DFT results

At the PBE0-D3(BJ)//ωB97X-D3(BJ) level, the gas-phase dissociative electron attachment e⁻ + SiEtCl3 → SiEtCl2⁻ + Cl (remark: not checked against measurements) shows a minimum energy thermochemically required for the reaction at 0 K of 2.64 eV.
At the B2GP-PLYP-D3(BJ)//ωB97X-D3(BJ) level, the gas-phase dissociative ionization e⁻ + NiF(dmap) → NiF⁺ + dmap + 2 e⁻ (dmap: 1-dimethylamino-2-propoxo) (remark: not checked against measurements) shows a minimum energy thermochemically required for the reaction at 0 K of 14.00 eV.
At the PBE0-D3(BJ)//ωB97X-D3(BJ) level, the gas-phase dissociative electron attachment e⁻ + GeH2Me2 → GeHMe2⁻ + H (remark: not checked against measurements) shows a minimum energy thermochemically required for the reaction at 0 K of 2.31 eV.
According to CCSD(T)//ωB97X-D3(BJ), the gas-phase dissociative ionization e⁻ + MoCl2(CO)2 → MoCl2(CO)⁺ + CO + 2 e⁻ (remark: not checked against measurements) has a minimum energy thermochemically required for the reaction at 0 K of 9.87 eV.
According to B2GP-PLYP-D3(BJ)//ωB97X-D3(BJ), the gas-phase dissociative electron attachment e⁻ + Hf(EtCp)(NMe2) → Hf(EtCp) + NMe2⁻ (remark: not checked against measurements; spin-contaminated) has a minimum energy thermochemically required for the reaction at 0 K of 3.52 eV.
According to B2GP-PLYP-D3(BJ)//ωB97X-D3(BJ), the gas-phase dissociative electron attachment e⁻ + SiMe(SiH3) → SiMe + SiH3⁻ (remark: not checked against measurements) has a minimum energy thermochemically required for the reaction at 0 K of 1.29 eV.
At the PBE0-D3(BJ)//ωB97X-D3(BJ) level, the gas-phase dissociative electron attachment e⁻ + ZnEt(SiMe3) → ZnEt⁻ + SiMe3 (remark: not checked against measurements) shows a minimum energy thermochemically required for the reaction at 0 K of 2.01 eV.
According to CCSD(T)//ωB97X-D3(BJ), the dissociation of an isolated IrHF2 molecule into IrHF and F⁻ upon capture of a free electron (remark: not checked against measurements; a ground state's spin is unsure) has a minimum energy thermochemically required for the reaction at 0 K of 1.42 eV.
At the ωB97M-V//ωB97X-D3(BJ) level, the F-loss channel forming GaCl2⁻ in DEA to gaseous GaFCl2 (remark: not checked against measurements) shows a minimum energy thermochemically required for the reaction at 0 K of 2.03 eV.
According to r²SCAN-D4//ωB97X-D3(BJ), the gas-phase dissociative electron attachment e⁻ + SnEtCl → SnEt⁻ + Cl (remark: not checked against measurements) has a minimum energy thermochemically required for the reaction at 0 K of 2.92 eV.
According to B2GP-PLYP-D3(BJ)//ωB97X-D3(BJ), the dipolar dissociation (DD) channel e⁻ + MoBr2(CO) → Br⁻ + [MoBr(CO)]⁺ + e⁻ (gas phase) (remark: not checked against measurements) has a minimum energy thermochemically required for the reaction at 0 K of 7.70 eV.
At the B2GP-PLYP-D3(BJ)//ωB97X-D3(BJ) level, the gas-phase ion-pair formation e⁻ + GeF4(NCMe) → GeF3(NCMe)⁺ + F⁻ + e⁻ (NCMe: acetonitrile) (remark: not checked against measurements) shows a minimum energy thermochemically required for the reaction at 0 K of 8.61 eV.